Computed values

Pm-3m BaZrO3(110) on Cc BiScO3(010) | r2SCAN+rVV10 | interface dipole: 0.41 eV
film of tetragonal AlGaAs2 (100) [zincblende (110)] on perovskite GdScO3 (001) | r2SCAN+rVV10 | interface dipole: 1.76 eV
film of α-BaCu2S2 (100) on orthorhombic SrCaGe (001) | r2SCAN+rVV10 | interface dipole: 1.40 eV
film of cubic TiW (100) [bcc (100)] on orthorhombic Sr3GeO (010) | r2SCAN+rVV10 | interface dipole: 1.89 eV
film of chalcopyrite-type CuPN2 (100) on orthorhombic GeSe (100) | r2SCAN+rVV10 | interface dipole: 0.83 eV
film of rhombohedral Sb2TeSe2 (0001) on tetragonal Ba2SnO4 (001) | r2SCAN+rVV10 | interface dipole: 0.58 eV
Cmcm ZrSi2(001) on R3c LiNbO3(11-20) | r2SCAN+rVV10 | interface dipole: 0.23 eV
film of tetragonal CdZnTe2 (100) [zincblende (110)] on orthorhombic LaYO3 (001) | r2SCAN+rVV10 | interface dipole: 1.13 eV
film of hexagonal GaS (0001) on cubic InSb (111)A | r2SCAN+rVV10 | interface dipole: -0.18 eV
film of cubic GaSb (100) on tetragonal AlInAs2 (001) [zincblende (100)], fit 4 | r2SCAN+rVV10 | interface dipole: -0.21 eV
film of tetragonal Bi2O2Te (112) on monoclinic Bi2O3 (010) | r2SCAN+rVV10 | interface dipole: 0.67 eV
film of orthorhombic CoGe2 (110) on cubic PbS (110) | r2SCAN+rVV10 | interface dipole: 0.45 eV
WTeSe/BiTeI vdW heterojunction | r2SCAN+rVV10 (remark: unreliable, as it has next to no gap) | interface dipole: -0.016 eV
film of orthorhombic BaTiO3 (010) on perovskite GdScO3 (001) | r2SCAN+rVV10 | interface dipole: 0.08 eV
PbI2/PtSeTe vdW heterojunction | r2SCAN+rVV10 | interface dipole: -0.042 eV
PdS2/PtTe2 vdW heterojunction | r2SCAN+rVV10 | interface dipole: 0.017 eV